First-principles data

At the r2SCAN+rVV10 level, the reaction B-C + H2 → B-H + H-C of one molecule with one B-C bond in amorphous SiBCN (hydrogen content 8 at.%, cell composition Si28B24N54C8H10) (at one 1.64 Å bond picked for a low transition state, with the attacked B bonded to 1 N and 2 C, and the leaving C to 2 B and 2 Si at angles of 91°, 117° and 121° to the bond) (remark: this method missed its lab check on reaction energies; the glass is a bond-switching model; this glass's gap and easiest reactions may be those of defects) shows a reaction Gibbs energy at 25 °C and 1 bar partial pressure of each gas of -0.52 eV, a reaction Gibbs energy at 400 °C and 1 bar partial pressure of each gas of -0.02 eV and a reaction Gibbs energy at 900 °C and 1 bar partial pressure of each gas of 0.67 eV. According to r2SCAN+rVV10, the reaction Si-H + NH3 → Si-NH2 + H2 of one molecule with one Si-H bond in Si36N22C28H54 model of a-SiCN:H at 39 at% H (at one 1.49 Å bond picked for a low transition state, with the attacked Si bonded to 1 H, 1 N and 2 C, and the leaving H to 1 Si) (remark: this method missed its lab check on reaction energies; the glass is a bond-switching model) has a change in Gibbs free energy for reaction plus byproduct release to the gas at 1 bar per gaseous species and 25 °C of -0.68 eV, a change in Gibbs free energy for reaction plus byproduct release to the gas at 1 bar per gaseous species and 400 °C of -0.60 eV and a change in Gibbs free energy for reaction plus byproduct release to the gas at 1 bar per gaseous species and 900 °C of -0.55 eV. At the r2SCAN+rVV10 level, the reaction Hf-O + H2O → Hf-OH + H-O of one molecule with one Hf-O bond in amorphous phase of HfSiO4 (at one 2.07 Å bond picked as typical, with the attacked Hf bonded to 6 O, and the leaving O to 3 Hf at angles of 98° and 138° to the bond) (remark: this method missed its lab check on reaction energies; a learned potential made the glass; other bonds change too; the search is unsure in glasses with a metal; the attacked bond doesn't fully break) shows a reaction Gibbs energy at 25 °C and 1 bar partial pressure of each gas of 0.28 eV, a reaction Gibbs energy at 400 °C and 1 bar partial pressure of each gas of 0.89 eV and a reaction Gibbs energy at 900 °C and 1 bar partial pressure of each gas of 1.66 eV. According to r2SCAN+rVV10, the reaction Hf-O + H2 → Hf-H + H-O of one molecule with one Hf-O bond in amorphous phase of HfO2 (at one 2 Å bond picked as typical, with the attacked Hf bonded to 5 O, and the leaving O to 4 Hf at angles of 102°, 108° and 123° to the bond) (remark: this method missed its lab check on reaction energies; a learned potential made the glass; other bonds change too; the search is unsure in glasses with a metal; the attacked bond doesn't fully break) has a reaction Gibbs energy at 25 °C and 1 bar partial pressure of each gas of 2.14 eV, a reaction Gibbs energy at 400 °C and 1 bar partial pressure of each gas of 2.68 eV and a reaction Gibbs energy at 900 °C and 1 bar partial pressure of each gas of 3.41 eV. At the r2SCAN+rVV10 level, the reaction Si-CH3 + NH3 → Si-NH2 + CH4 of one molecule with one Si-CH3 bond in low-k organosilicate glass (SiCOH) with a 2:3 CH3:Si ratio (Si27C18O45H54 supercell) (at one 1.83 Å bond picked for a low transition state, with the attacked Si bonded to 3 O and 1 C, and the leaving C to 3 H and 1 Si at angles of 110°, 110° and 113° to the bond) (remark: this method missed its lab check on reaction energies; the glass is a bond-switching model) shows a change in Gibbs free energy for reaction plus byproduct release to the gas at 1 bar per gaseous species and 25 °C of -0.70 eV, a change in Gibbs free energy for reaction plus byproduct release to the gas at 1 bar per gaseous species and 400 °C of -0.66 eV and a change in Gibbs free energy for reaction plus byproduct release to the gas at 1 bar per gaseous species and 900 °C of -0.61 eV. At the r2SCAN+rVV10 level, the reaction Si-CH3 + HF → Si-F + CH4 of one molecule with one Si-CH3 bond in organosilicate glass (SiCOH) with one methyl group to three Si (modelled as Si30C10O55H30) (at one 1.83 Å bond picked for a low product, with the attacked Si bonded to 3 O and 1 C, and the leaving C to 3 H and 1 Si at angles of 110°, 111° and 112° to the bond) (remark: this method missed its lab check on reaction energies; the glass is a bond-switching model) shows a change in Gibbs free energy for reaction plus byproduct release to the gas at 1 bar per gaseous species and 25 °C of -1.61 eV, a change in Gibbs free energy for reaction plus byproduct release to the gas at 1 bar per gaseous species and 400 °C of -1.57 eV and a change in Gibbs free energy for reaction plus byproduct release to the gas at 1 bar per gaseous species and 900 °C of -1.49 eV. According to r2SCAN+rVV10, the reaction Si-O + HF → Si-F + H-O of one molecule with one Si-O bond in amorphous SiO2 of low density (at one 1.62 Å bond picked as typical, with the attacked Si bonded to 4 O, and the leaving O to 2 Si at an angle of 129° to the bond) (remark: this method missed its lab check on reaction energies; the glass is a bond-switching model) has a reaction Gibbs energy at 25 °C and 1 bar partial pressure of each gas of 0.72 eV, a reaction Gibbs energy at 400 °C and 1 bar partial pressure of each gas of 1.27 eV and a reaction Gibbs energy at 900 °C and 1 bar partial pressure of each gas of 1.98 eV. According to r2SCAN+rVV10, the reaction Al-O + H2O → Al-OH + H-O of one molecule with one Al-O bond in amorphous phase of Zr2Al2O7 (at one 1.75 Å bond picked for a low transition state, with the attacked Al bonded to 4 O, and the leaving O to 2 Al and 1 Zr at angles of 108° and 112° to the bond) (remark: this method missed its lab check on reaction energies; a learned potential made the glass; other bonds change too; the search is unsure in glasses with a metal; the molecule falls apart with no barrier; the attacked bond doesn't fully break) has a reaction Gibbs energy at 25 °C and 1 bar partial pressure of each gas of 0.11 eV, a reaction Gibbs energy at 400 °C and 1 bar partial pressure of each gas of 0.76 eV and a reaction Gibbs energy at 900 °C and 1 bar partial pressure of each gas of 1.61 eV. At the r2SCAN+rVV10 level, the reaction Y-O + HF → Y-F + H-O of one molecule with one Y-O bond in amorphous Y2Si2O7 (at one 2.44 Å bond picked as typical, with the attacked Y bonded to 7 O, and the leaving O to 1 Si and 2 Y at angles of 102° and 136° to the bond) (remark: this method missed its lab check on reaction energies; a learned potential made the glass; other bonds change too; the search is unsure in glasses with a metal; the molecule falls apart with no barrier) shows a reaction Gibbs energy at 25 °C and 1 bar partial pressure of each gas of -0.15 eV, a reaction Gibbs energy at 400 °C and 1 bar partial pressure of each gas of 0.42 eV and a reaction Gibbs energy at 900 °C and 1 bar partial pressure of each gas of 1.16 eV. At the r2SCAN+rVV10 level, the reaction Si-O + HCl → Si-Cl + H-O of one molecule with one Si-O bond in organosilicate glass (SiCOH) with one methyl group to each Si (modelled as Si22C22O33H66) (at one 1.64 Å bond picked for a low transition state, with the attacked Si bonded to O at 1.62, O at 1.64, O at 1.65 and C at 1.84 Å, and the leaving O to 2 Si at an angle of 127° to the bond) (remark: this method missed its lab check on reaction energies; the glass is a bond-switching model) shows a reaction Gibbs energy at 25 °C and 1 bar partial pressure of each gas of 0.55 eV, a reaction Gibbs energy at 400 °C and 1 bar partial pressure of each gas of 1.10 eV and a reaction Gibbs energy at 900 °C and 1 bar partial pressure of each gas of 1.79 eV. At the r2SCAN+rVV10 level, the reaction Si-O + H2O → Si-OH + H-O of one molecule with one Si-O bond in amorphous Si44O66 cell representing SiOₓ at x = 1.5 (at one 1.64 Å bond picked as typical, with the attacked Si bonded to 4 O, and the leaving O to 2 Si at an angle of 124° to the bond) (remark: this method missed its lab check on reaction energies; the glass is a bond-switching model) shows a reaction Gibbs energy at 25 °C and 1 bar partial pressure of each gas of 1.19 eV, a reaction Gibbs energy at 400 °C and 1 bar partial pressure of each gas of 1.81 eV and a reaction Gibbs energy at 900 °C and 1 bar partial pressure of each gas of 2.59 eV. According to r2SCAN+rVV10, the reaction Si-O + HF → Si-F + H-O of one molecule with one Si-O bond in amorphous SiOCN with 11% H (modelled as Si40O40N18C10H14) (at one 1.63 Å bond picked for a low transition state, with the attacked Si bonded to 4 O, and the leaving O to 2 Si at an angle of 144° to the bond) (remark: this method missed its lab check on reaction energies; the glass is a bond-switching model) has a reaction Gibbs energy at 25 °C and 1 bar partial pressure of each gas of -0.82 eV, a reaction Gibbs energy at 400 °C and 1 bar partial pressure of each gas of -0.25 eV and a reaction Gibbs energy at 900 °C and 1 bar partial pressure of each gas of 0.48 eV. According to r2SCAN+rVV10, the reaction Al-N + H2O → Al-OH + H-N of one molecule with one Al-N bond in amorphous phase of AlN (at one 2.04 Å bond picked for a low transition state, with the attacked Al bonded to 4 N, and the leaving N to 4 Al at angles of 87°, 114° and 116° to the bond) (remark: this method missed its lab check on reaction energies; a learned potential made the glass; other bonds change too; the search is unsure in glasses with a metal) has a reaction Gibbs energy at 25 °C and 1 bar partial pressure of each gas of -0.49 eV, a reaction Gibbs energy at 400 °C and 1 bar partial pressure of each gas of 0.19 eV and a reaction Gibbs energy at 900 °C and 1 bar partial pressure of each gas of 1.06 eV. At the r2SCAN+rVV10 level, the reaction Si-N + H2 → Si-H + H-N of one molecule with one Si-N bond in amorphous hydrogenated silicon nitride (SiN:H) with 20 atomic percent hydrogen (simulation cell Si44N62H26) (at one 1.71 Å bond picked as typical, with the attacked Si bonded to 4 N, and the leaving N to 3 Si at angles of 111° and 131° to the bond) (remark: this method missed its lab check on reaction energies; the glass is a bond-switching model; the attacked bond doesn't fully break) shows a reaction Gibbs energy at 25 °C and 1 bar partial pressure of each gas of 2.39 eV, a reaction Gibbs energy at 400 °C and 1 bar partial pressure of each gas of 2.90 eV and a reaction Gibbs energy at 900 °C and 1 bar partial pressure of each gas of 3.60 eV. At the r2SCAN+rVV10 level, the reaction Si-F + NH3 → Si-NH2 + HF of one molecule with one Si-F bond in fluorinated silicate glass (SiOF) containing 7 at.% F (Si36F8O68 cell) (at one 1.58 Å bond picked as typical, with the attacked Si bonded to F at 1.58, O at 1.60, O at 1.62 and O at 1.62 Å, and the leaving F to 1 Si) (remark: this method missed its lab check on reaction energies; the glass is a bond-switching model) shows a change in Gibbs free energy for reaction plus byproduct release to the gas at 1 bar per gaseous species and 25 °C of 0.77 eV, a change in Gibbs free energy for reaction plus byproduct release to the gas at 1 bar per gaseous species and 400 °C of 0.74 eV and a change in Gibbs free energy for reaction plus byproduct release to the gas at 1 bar per gaseous species and 900 °C of 0.67 eV. According to r2SCAN+rVV10, the reaction Si-O + HCl → Si-Cl + H-O of one molecule with one Si-O bond in amorphous phosphosilicate with a 1:8 phosphorus-to-silicon atom ratio (represented by Si32P4O74) (at one 1.63 Å bond picked as typical, with the attacked Si bonded to 4 O, and the leaving O to 2 Si at an angle of 156° to the bond) (remark: this method missed its lab check on reaction energies; the glass is a bond-switching model) has a reaction Gibbs energy at 25 °C and 1 bar partial pressure of each gas of 1.19 eV, a reaction Gibbs energy at 400 °C and 1 bar partial pressure of each gas of 1.77 eV and a reaction Gibbs energy at 900 °C and 1 bar partial pressure of each gas of 2.50 eV.